r2SCAN meta-GGA predicts that Ta substituting for Ir at the Σ3 (112)[1-10] symmetric tilt grain boundary in IrAl with the CsCl structure (A = 0.88 nm² per solute) (remark: not checked against measurements) has a min E<sub>seg</sub> vs. substitutional solute in bulk IrAl (E<sub>seg</sub> < 0: segregation favored) of -1.06 eV.